{"compound": "Ag1 Au3 Hg4 S4", "space_group": "#2", "method": "hybrid DFT (HSE06)", "remark": "doubtful: it includes the strain energy of another functional's geometry", "mixing enthalpy with respect to C2/m AuHgS and C2/m AgHgS [meV/atom]": -0.862}